Simulation summary

orthorhombic Cu3 Ge1 O5 (space group #51) was studied in r²SCAN, where its V/N equals 12.5 Å^3/atom.
Within r²SCAN, orthorhombic C2 Co1 Y1 (space group #38) is found to have a net magnetization of 0.00 μB per atom.
Within r²SCAN, monoclinic F1 In2 Li3 Se4 (space group #8) is found to have a V/N of 22.9 Å^3/atom.
Within r²SCAN+D4, tetragonal tellurium(IV) oxide (space group #96) is found to have a calculated band gap of 3.45 eV. In the lab, it shows an optical gap of 3.75 eV (α).